Computed values

amorphous HfO2 with 6.7 OH per nm², (cyclopentadienyl)tris(dimethylamido)zirconium adsorbed on a full inhibitor layer of aniline (bound by aniline + OH* → C6H6N* + H2O; 4.2 per nm²), 1.19 nm² cell | r²SCAN+rVV10 (remark: not checked against measurements; one patch of a glass that a learned potential made) | molecular adsorption energy (negative if bound) -0.74 eV